Formula; Case; Method; Remark; Principal ²⁹Si hyperfine value (smallest in size) [MHz]; Principal ²⁹Si hyperfine value (middle in size) [MHz]; Principal ²⁹Si hyperfine value (largest in size) [MHz]
elemental silicon-I; substitutional platinum impurity (Pt_Si), charge -1, spin 1/2, about C1 symmetry, nucleus: Si with 4 Si at 2.34 to 2.36 Å, 3.86 Å from the atom with the most spin; HSE06; "not the lowest state that a search found; the ground state is unsure; the isotropic part lacks core polarization"; -29.2; -31.0; -42.3